ωB97M-V/C-PCM//B3LYP-D4 predicts that the oxidative reaction between the HO<sub>2</sub>⁻ ion and the Si–H bond of SiH(SiH<sub>3</sub>)<sub>2</sub>–H (a molecular model of silicon) in aqueous medium (3 further explicit waters, etchant at 1 mol/L, multistep oxidation) (remark: this method missed its lab check; probably too high, as this functional overestimates saddles with a long O-O bond) has a Gibbs energy of the second transition state relative to the separated reactants (H-O forms, Si-H breaks, O-O breaks and H transfer, 25 °C) of 78.6 kJ/mol.

DLPNO-CCSD(T)/CBS//B3LYP-D4 plus ωB97M-V/SMD solvation gives the wet-etch step in which HF in water breaks the Si-O bond of the SiO<sub>2</sub> cluster model Si(OH)<sub>3</sub>-OSiH<sub>3</sub> (3 further explicit waters, etchant at 1 mol/L, associative path) (remark: this method missed its lab check; in ωB97M-V/SMD it lies below a neighboring minimum, so is no barrier from that side) a Gibbs energy of the second transition state relative to the separated reactants (H transfer, 25 °C) of 47.7 kJ/mol and a Gibbs energy of the third transition state relative to the separated reactants (Si-O breaks, 25 °C) of 41.5 kJ/mol.